Formula, Space group, Functional, Result
TlHSeO3, "P-1, #2", r2SCAN, Tl 6s orbital occupancy per atom 1.9; normalized first moment of the occupied Tl 6s projected density of states about the VBM -2.82 eV; Tl 6p orbital occupancy per atom 0.6; normalized first moment of the occupied Tl 6p projected density of states about the VBM -3.28 eV; H 1s orbital occupancy per atom 0.4; normalized first moment of the occupied H 1s projected density of states about the VBM -7.07 eV
Gd2MgGe2, "P4/mbm, #127", r2SCAN, V_zz at the Gd nucleus -6.18 ×10²¹ V/m²; EFG asymmetry parameter η at the Gd site 0.95; Gd quadrupolar coupling constant C_Q (absolute value) 190 MHz; highest ν_NQR(Gd) 108 MHz; V_zz at the Mg nucleus -0.26 ×10²¹ V/m²; EFG asymmetry parameter η at the Mg site 0.12
NbRh6Zn5, Cmmm, r2SCAN, E_form -0.55 eV per atom
TbNi4As2, P42/mnm, r2SCAN, PDOS(E_F) of terbium 5d orbitals per eV per atom of Tb 0.52; PDOS(E_F) of nickel 3d orbitals per eV per atom of Ni 0.90; PDOS(E_F) of arsenic 4s orbitals per eV per atom of As 0.022; PDOS(E_F) of arsenic 4p orbitals per eV per atom of As 0.37